We ran r2SCAN on an In atom (bonded to 4 O and 1 H; to 5 O without the defect; 1.84 Å from the defect) at an O vacancy holding two H (charge 0; as two H on metals; the missing O was bonded to 2 In, 1 Ga and 1 Zn; nearest metals In at 2.1 Å, Zn at 2.2 Å, Ga at 2.3 Å, In at 2.6 Å and Zn at 3.0 Å) in amorphous InGaZnO4 (a-InGaZnO4) (remark: not checked against measurements; a learned potential made the glass; with the core hole its sign may differ) and found that its initial-state In 1s core-level binding energy shift relative to the In average in the defect-free film is -0.54 eV and its initial-state indium 1s core-electron binding energy minus that of the same atom without the defect is -0.13 eV.